{"formula": "unsupported (010) nanosheet comprising 6 cationic layers of m-Hf₀.₅Zr₀.₅O₂ (P21/c)", "case": "alternating Hf/Zr layers, coverage of 1 H₂O per 27 Å² surface cell on each side", "xc": "one-shot HSE06 on r2SCAN+rVV10 orbitals and geometries", "remark": "not checked against measurements; sensitive to the arrangement of H", "shift in bulk-based ionization potential from the bare-slab value (averaged over both surfaces) [eV]": -1.18}
{"formula": "gas-phase reaction IrCp(C4H6) → IrCp + butadiene", "case": "C4H6: butadiene", "xc": "ωB97M(2)//PBE0-D3(BJ)", "remark": "not checked against measurements", "bond dissociation enthalpy at 298 K [kJ/mol]": 492.3}
{"formula": "the first transition state in the aqueous cleavage of the Ge-O bond of Ge(OH)3-OGe(OH)3 (a cluster model of GeO2) by water (helped by NH3)", "case": "3 further explicit waters, etchant at 1 mol/L, associative path; at this point: Ge-O forms and H transfer", "xc": "B3LYP-D4/C-PCM", "r(Ge–O_leaving) [angstrom]": 1.803, "modulus of the imaginary frequency ωi [1/cm]": 733, "forming Ge–O bond distance [angstrom]": 2.052, "angle between the incoming and leaving groups at the reaction center [°]": 87}
{"formula": "Mg-doped antipolar orthorhombic Pbca ZrO₂ with 3.12% Mg on the cation sites and 1.56% charge-compensating O vacancies on the O sites", "case": "film constrained in plane to the (001) net of the polar phase, biaxially strained by +2%, own lowest-energy orientation, alloy modeled by one Zr₃₁MgO₆₃ SQS", "xc": "DFT (r2SCAN)", "remark": "not checked against measurements", "film energy relative to the polar orthorhombic phase (Pca2_1) film [meV per formula unit]": -12.7}
{"formula": "cluster of 2 Ru atoms on a WSe₂ monolayer", "case": "adsorption only, no surface reaction", "xc": "r2SCAN+rVV10", "remark": "this method missed its lab check; rests on an intact structure that is metastable against reacting with the surface; the flat form isn't level", "energy of the heaped or upright form less the flat-lying form [eV]": 0.37}
{"formula": "S at the Σ17 (410)[001] symmetric tilt grain boundary in fcc Cu", "case": "substituting for Cu, 1.26 solute atoms per nm²", "xc": "DFT (r2SCAN)", "shortest S–Cu interatomic distance [angstrom]": 2.28, "Bader-analysis charge state of the sulfur solute (negative = electrons gained) [e]": -0.78, "extra boundary-normal displacement of the grains compared with the clean boundary (positive = expansion) [angstrom]": 0.01}
{"formula": "reaction InH₂(OH)(g) + e⁻ → InH₂(g) + OH⁻(g)", "xc": "PBE0-D3(BJ)//ωB97X-D3(BJ)", "remark": "not checked against measurements", "thermodynamic threshold (T = 0 K) [eV]": 2.20}
{"formula": "ZrO₂(-111) (monoclinic, hydroxylated, bridging OH at 4.5 nm⁻²)", "case": "O atom (in CH3O3S; bonded to S, and to Zr of the surface; one of 3 alike) of the adsorbed product of the step OH* + MeSO3H → O3SMe* + H2O, areal coverage of 0.75 per square nanometer", "xc": "r2SCAN ΔSCF on r2SCAN+rVV10 geometries", "remark": "not checked against measurements; the product may have lower forms", "O 1s binding energy shift relative to O bonded to S in gas-phase methanesulfonic acid [eV]": -1.27, "initial-state part of the O 1s shift (relative to O bonded to S in gaseous MeSO3H) [eV]": 0.41, "final-state (screening) part of the O 1s shift (relative to O bonded to S in gaseous MeSO3H) [eV]": -1.68}
{"formula": "gaseous TaCl4(OPh)", "case": "name: tetrachloro(phenoxo)tantalum", "xc": "ωB97M-V//ωB97X-D3(BJ)", "C(2p) character of the hole left by vertical ionisation [%]": 80, "O(2p) character of the hole left by vertical ionisation [%]": 12, "rms radius of the hole orbital for vertical ionization [angstrom]": 2.2}
{"formula": "NV₂", "sg": "P-31m, no. 162", "case": "migration of the Cu interstitial", "xc": "RPBE on r2SCAN geometries", "remark": "not checked against measurements", "barrier to migration parallel to the (001) plane [eV]": 1.20, "barrier to long-range 3D migration [eV]": 2.13, "solution energy at the highest saddle point, relative to bulk Cu [eV]": 5.92}
{"formula": "gas-phase ion-pair formation e⁻ + Ti(NCO)(OMe)3 → Ti(NCO)(OMe)2⁺ + OCH3⁻ + e⁻", "xc": "r2SCAN-D4//ωB97X-D3(BJ)", "remark": "not checked against measurements", "thermodynamic threshold (T = 0 K) [eV]": 9.67}
{"formula": "Pca2₁ ZrO₂ with 6.25% Si on the cation sites", "case": "(001) film, -3% biaxial strain, one Zr₃₀Si₂O₆₄ SQS", "xc": "DFT-PBEsol", "remark": "not checked against measurements", "mean static dielectric constant at fixed strain": 24.4, "εzz^S (static, z along the film normal)": 28.1, "direction-averaged optical permittivity": 5.44, "low-frequency dielectric constant along [100], the long axis, at constant strain": 20.9, "clamped static relative permittivity along b": 24.2, "static dielectric constant along the polar c axis at fixed strain": 28.1}
{"formula": "amorphous InGaZnO₄ with a low mass density of 5.53 g cm⁻³", "case": "O atom (bonded to 4 In; 3.05 Å from the defect) at an O vacancy holding one H (charge -1; as H on metal; the missing O was bonded to 2 In, 1 Ga and 1 Zn; nearest metals Zn at 1.9 Å, Ga at 2.0 Å, In at 2.6 Å, In at 2.8 Å and Ga at 3.2 Å)", "xc": "DFT (r2SCAN)", "remark": "such values missed their lab check; a learned potential made the glass; metals trap two of the electrons, and in HSE06 such forms are almost never as stable as charge +1", "C_Q(¹⁷O) [MHz]": 1.87, "electric-field-gradient (EFG) asymmetry η": 0.44}
{"formula": "CH₃CH₂CH₂ adsorbed on the Si-terminated Mo₃Si(110) surface", "xc": "optB88-vdW//rev-vdW-DF2", "remark": "the same calculation in rev-vdW-DF2 missed its lab check", "formation energy referenced to gas-phase CH₄ and H₂ [eV]": 1.22}
{"formula": "gaseous PbBr2⁻", "case": "doublet, anion of: lead dibromide", "xc": "ωB97X-D3(BJ)", "Pb(center)–Br(ligand) distance [angstrom]": 2.714, "θ(Br–Pb–Br) [°]": 100}
{"formula": "wurtzite AlN doped with 25% La on the cation sites", "case": "0 GPa, Al₃₆La₁₂N₄₈ quasirandom supercell, single configuration, one polar domain", "xc": "DFT (r2SCAN)", "remark": "not checked against measurements", "piezoelectric constant e33 [C/m2]": 1.06, "piezoelectric constant e31 [C/m2]": -0.67, "piezoelectric constant e15 [C/m2]": -0.59, "e31,f [C/m2]": -1.06}
{"formula": "GaMe3 adsorbed on Si(100)-(2×1), with one Cl on each dimer atom", "case": "coverage 0.85 per nm², reacted: split into GaC2H6Cl (with Cl from the surface, unbound) and CH3 (on Si), 1 Ga-C bond opened", "xc": "RPBE-D3//r2SCAN+rVV10", "remark": "not checked against measurements; other products may be lower", "reactive adsorption energy relative to the gas-phase molecule (negative = exothermic) [eV]": -1.08}
{"formula": "a-In₂O₃", "case": "O atom (neighbours In at 2.04 Å (which has 5 O), In at 2.05 Å (5 O), In at 2.14 Å (5 O)), pristine, quenched model 2, 1 eV broadening, energies calibrated against the measured ZnO peak", "xc": "r2SCAN with a full core hole", "remark": "such values missed their lab check; a learned potential made the glass", "O K-edge absorption onset at a cross section of 0.25 Mb [eV]": 531.33, "O K-edge absorption centroid position in the 528–548 eV window [eV]": 538.16, "O K-edge XANES peak energy (peak 1 of 3) [eV]": 533.0, "O K-edge photoabsorption peak location (no. 2 of 3) [eV]": 536.5, "E_peak (O K-edge absorption, peak 3 of 3) [eV]": 539.7}
{"formula": "the gas-phase reaction MoF3Cl2 → MoF2Cl2 + F", "xc": "a collision-limit estimate on r2SCAN-D4//PBE0-D3(BJ)", "remark": "not checked against measurements", "common logarithm of an upper bound on the high-pressure-limit rate constant in s⁻¹ at 200 °C": -25.4, "common logarithm of an upper bound on the high-pressure-limit rate constant in s⁻¹ at 300 °C": -18.0, "common logarithm of an upper bound on the high-pressure-limit rate constant in s⁻¹ at 400 °C": -12.8}
{"formula": "the gas-phase reaction Pb(OEt)2 → PbH(OEt) + MeCHO", "xc": "transition-state theory on ωB97M-V//PBE0-D3(BJ)", "remark": "not checked against measurements; the saddle lies below the separated products", "log10 of the high-pressure-limit rate constant in s⁻¹ at 200 °C": 1.2, "log10 of the high-pressure-limit rate constant in s⁻¹ at 300 °C": 3.4, "log10 of the high-pressure-limit rate constant in s⁻¹ at 400 °C": 4.9}
{"formula": "an O vacancy with added S near the interface of amorphous Al2O3 on amorphous InGa3Zn2O8", "case": "0.3 Å into the amorphous InGa3Zn2O8 from interface 1", "xc": "hybrid DFT (HSE06)", "remark": "one site in one model", "integrated spin density in charge state 0 [μ_B]": 0.00, "S–Ga bond length, the shortest bond of the S atom, in charge state 0 [angstrom]": 2.217, "Q(S) from IAO analysis, charge state 0 [e]": -0.55}
{"formula": "interstitial O near the a-SiO₂/a-InGaZnO₄ interface", "case": "2.9 Å into the amorphous InGaZnO4 from interface 2, bonded to 2 O + 1 Zn at charge +2, bonded to 1 In + 1 Si + 2 Zn at charge -2", "xc": "hybrid DFT (HSE06)", "remark": "one site in one model; its depth differs with its charge; this method missed its lab check", "ε(+1/0) − E_VBM, a-InGaZnO₄ [eV]": 1.15, "CTL (+1/0) depth below the a-InGaZnO₄ CBM [eV]": 1.47, "ε(+1/0) − E_VBM, a-SiO₂ [eV]": 2.32, "CTL (+1/0) depth below the a-SiO₂ CBM [eV]": 5.15}
{"formula": "tetragonal (P42/nmc) ZrO2 with Er on 6.25% of the cation sites and compensating vacancies on 1.56% of the O sites", "case": "stress-free, one quasi-random Zr30Er2O63 cell", "xc": "DFT (LDA)", "remark": "the same calculation in r2SCAN+rVV10 missed its lab check", "mean static dielectric constant at fixed strain": 35.8, "lowest principal clamped static permittivity ε^S": 23.2, "intermediate principal static dielectric constant (strain-clamped)": 40.7, "highest principal static relative permittivity at constant strain": 43.4}
{"formula": "single interstitial Mg atom in a-TiO₂", "case": "EF at midgap", "xc": "HSE06 on r2SCAN geometries", "remark": "not checked against measurements; a learned potential made the glass", "thermodynamically stable charge state [e]": 2}